{"compound": "InGeTe3", "space_group": "P-31m", "system": "sheet, 1 layer", "method": "rVV10", "theoretical band gap [eV]": 0.70}
{"compound": "In5P2Sb3", "space_group": "Immm, No. 71", "system": "(010) face, 5.8-Å-thick slab", "method": "DFT-PBEsol", "surface energy σ [J m-2]": 0.36}
{"compound": "Sc2In3AlN6", "space_group": "Pmm2, No. 25", "system": "point defect V_Sc (q = 0) (site 2 of 2), 48-site supercell", "method": "DFT-r2SCAN", "average displacement of first-nearest-neighbor atoms away from the defect site [Å]": 0.112, "largest displacement of a host atom [Å]": 0.161}
{"compound": "HgZn4Se2Te3", "space_group": "Cm", "method": "OFR2", "theoretical gap between the highest occupied and lowest unoccupied levels [eV]": 0.000}
{"compound": "manganese mononitride", "space_group": "Fm-3m, No. 225", "system": "point defect Se_N, 1 out of 16", "method": "DFT-PBEsol", "remark": "not the ground state", "substitution energy E_sub [eV]": 3.74}
{"compound": "CaNi3Al2", "space_group": "P6/mmm", "system": "Sr substituting for Ca, 1 in 6", "method": "DFT-r2SCAN", "average DOS within approximately ±0.4 eV of the Fermi level [states/eV per atom]": 0.421}
{"compound": "Ni8Al", "space_group": "I4/mmm", "system": "(001) surface, 3.5 Å film", "method": "DFT (LDA)", "net magnetization [Bohr magnetons per atom]": 0.43}
{"compound": "BeAg2SnSe4", "space_group": "I-4, No. 82", "system": "(100) face, 14.7-Å-thick slab", "method": "r²SCAN+rVV10", "remark": "doubtful: it includes the strain energy of another functional's geometry", "surface energy σ [J m-2]": 0.88}
{"compound": "Ru4Pd4SbAs3", "space_group": "P-43m", "method": "DFT-r2SCAN", "average DOS within approximately ±0.4 eV of the Fermi level [states/eV per atom]": 0.541, "Voigt–Reuss–Hill shear modulus [GPa]": 60.91, "VRH-averaged elastic modulus E [GPa]": 164.4, "excess enthalpy over a mechanical mixture of F-43m RuPdSb and F-43m RuPdAs [meV per atom]": 11.32, "Poisson's ratio (Hill)": 0.349, "isotropic aggregate V_P [km/s]": 5.164}
{"compound": "Ba2SiTe4", "space_group": "Ama2, No. 40", "method": "DFT-PBEsol", "effective mass of electrons [m_e]": 0.35}
{"compound": "magnesium sesquicarbide", "space_group": "C2/m, No. 12", "system": "(100) face, 9.3-Å-thick slab", "method": "mBEEF", "E_vac − E_VBM [eV]": 4.32}
{"compound": "Ti7Rh", "space_group": "Immm, No. 71", "system": "(100) face, 6.1-Å-thick slab", "method": "DFT-r2SCAN", "average DOS within approximately ±0.2 eV of the Fermi level [states/eV per atom]": 1.450}
{"compound": "TiTaNbRh", "space_group": "F-43m, No. 216", "system": "(110) face, 6.7-Å-thick slab", "method": "DFT-r2SCAN", "average nearest-neighbour interatomic distance [Å]": 2.684, "z_max − z_min of the slab's atomic positions [Å]": 4.691, "shortest interatomic distance [Å]": 2.618}
{"compound": "MoVSn2S8", "space_group": "P3m1, No. 156", "system": "point defect Br_S (site 2 of 8), 1 out of 32", "method": "HSE06+D3(BJ)", "average DOS within approximately ±0.4 eV of the Fermi level [states/eV per atom]": 0.099, "total spin magnetic moment of the cell [μ_B]": 4.61, "maximum atom-resolved spin moment [μ_B]": 1.315}
{"compound": "Y2FeC4", "space_group": "Ibam, No. 72", "system": "point defect Fe_Y (q = 0), 28-site supercell", "method": "DFT-PBEsol", "average displacement of first-nearest-neighbor atoms away from the defect site [Å]": -0.054, "largest displacement of a host atom [Å]": 0.212}
{"compound": "Hf2ZrSe2Te4", "space_group": "P3m1, No. 156", "system": "point defect P_Se (next to 3 Zr), 1 out of 8", "method": "HSE06+D3(BJ)", "average DOS within approximately ±0.4 eV of the Fermi level [states/eV per atom]": 0.123}
{"compound": "RbLiCdTe2", "space_group": "I-4m2, No. 119", "method": "DFT-HSE06", "lattice parameter a [Å]": 4.607, "cell parameter along the c axis [Å]": 15.50, "D_calc [g/cc]": 4.645, "average nearest-neighbour interatomic distance [Å]": 3.070, "mean Rb–neighbor distance (8 nearest neighbors) [Å]": 3.923}
{"compound": "Hf4SbAsP2", "space_group": "P-6m2, No. 187", "system": "(11-20) face, 7.4-Å-thick slab", "method": "DFT-r2SCAN", "surface energy σ [J m-2]": 1.69}
{"compound": "ZrInTe", "space_group": "I4/mmm, No. 139", "method": "MACE-MPA-0 (machine-learned potential)", "remark": "without LO-TO splitting", "highest optical phonon frequency at Γ [cm^-1]": 176}
{"compound": "CaRh2B2", "space_group": "Fddd, No. 70", "system": "(010) face, 6.9-Å-thick slab", "method": "r²SCAN+SOC", "surface energy σ [J m-2]": 1.82}
{"compound": "Cs2Co3S4", "space_group": "C2/m, No. 12", "method": "PBEsol+DMFT", "max. long-lived d moment (PM state) [μ_B]": 2.807, "largest equal-time local magnetic moment of any d shell [μ_B]": 2.845}
{"compound": "Sr2PtZn", "space_group": "Amm2, No. 38", "system": "(010) face, 6.7-Å-thick slab", "method": "DFT-PBEsol", "vacuum work function [eV]": 3.16}
{"compound": "scheelite zirconium germanate", "system": "point defect B_Ge, 1 out of 8", "method": "DFT-HSE06", "remark": "doubtful: it includes the strain energy of another functional's geometry", "substitution energy E_sub [eV]": 2.32}
{"compound": "strontium nitride hydride", "space_group": "Fd-3m, No. 227", "method": "PET-OMAD-S (machine-learned potential)", "E_f [eV/atom]": -0.71}